Computed values

| formula | symmetry | theory | result |
|---|---|---|---|
| tetragonal KMgO6(O2) | #120 | r²SCAN | total magnetic moment per atom 0.10 μB per atom |
| α-NaOH | Cmcm | rev-vdW-DF2 | theoretical offset of the lowest direct gap above the band gap Eg in a free-standing single layer 0.00 eV; isolated-layer ionization energy IE (work function if metallic) 4.29 eV; work function difference ΔΦ between the two faces of a free-standing layer 0.00 eV; theoretical band gap increase from bulk to freestanding monolayer -0.40 eV; net magnetic moment per unit area of a freestanding monolayer 0 μB per nm² |
| triclinic LiBeSbO3 | #2 | r²SCAN | ΔEf -2.14 eV/atom |
| cubic Y3ScH4 | #225 | r²SCAN | theoretical energy gap 0.00 eV |